With B1WC, we obtain for Ba2SnTe3 (space group C2/c) (+0.75% (001) biaxial strain) a theoretical bandgap of 2.46 eV.
Calculations on La2PbSnO6 (space group R3) with hybrid DFT (HSE06) yield a theoretical bandgap of 3.83 eV.
Calculations on RbK3Ga4H4 (space group Pm) with M05-2X yield a theoretical bandgap of 1.58 eV.
Calculations on Y2O2Te (yttrium oxytelluride) (space group I4/mmm) with optB88-vdW yield a theoretical bandgap of 1.14 eV.
Calculations on UPtSn (space group P-62m) with hybrid DFT (HSE06) yield a theoretical bandgap of 0.00 eV.
With hybrid DFT (HSE06), we obtain for WTaSe4 (space group Cmm2) a theoretical bandgap of 0.00 eV.
Calculations on Fe3Se3S (space group R-3m) with hybrid DFT (HSE06) yield a theoretical bandgap of 0.00 eV.
Calculations on ZrSiS4 (space group I41/amd) with DFT-PBEsol yield a theoretical bandgap of 1.49 eV.
Calculations on TaAlGe (space group Cmcm) with hybrid DFT (HSE06) yield a theoretical bandgap of 0.00 eV.
With DFT-PBEsol, we obtain for TiVO4 (space group Pmmm) a theoretical bandgap of 0.00 eV.
Calculations on Al4S2Se3Te (space group Pm) with HSE06+D3(BJ) yield a theoretical bandgap of 0.65 eV.
Calculations on Ag2Sb2MnS6 (space group C2/m) with MS0 yield a theoretical bandgap of 0.00 eV.
Calculations on CrCo2Ge (space group P4/mmm) (+1.6% (110) biaxial strain) with AM05 yield a theoretical bandgap of 0.00 eV.
Calculations on ordered W0.75Mo0.25O3 (space group I4mm) (+2.4% [100] uniaxial strain) with PBE0 yield a theoretical bandgap of 2.08 eV.
Calculations on ScSb2 (space group P4/nmm) with HSEsol yield a theoretical bandgap of 0.00 eV.
Calculations on CH6N3O4Re (space group P-1) (under an applied pressure of 4 GPa) with rVV10 yield a theoretical bandgap of 2.92 eV.